Computed values

According to SevenNet-0 (machine-learned potential), a sheet of TaMo3S4Se4 (Pm) (1 layer) (remark: doubtful: it includes the strain energy of another functional's geometry) has a formation energy of -0.84 eV per atom. According to DFT (PBEsol), a N dopant on a C site (N_C) (site 4 of 8) in trigonal Nb3Si5C8 (P3m1) (with 4.17% nitrogen) has a density of states within about 0.4 eV of the Fermi level of 0.392 states/eV per atom.